DFT results

## AgGeSb (space group P63mc)
MACE-MPA-0 (machine-learned potential) results
formation enthalpy: 0.18 eV per atom

## Sc2SbTe (space group P4/mmm)
r2SCAN results
formation enthalpy: -1.25 eV per atom

## In4NSb2As (space group Pm)
r2SCAN results
formation enthalpy: -0.08 eV per atom

## Mg2LaCdP3 (space group P63/mmc)
r2SCAN results
formation enthalpy: -0.95 eV per atom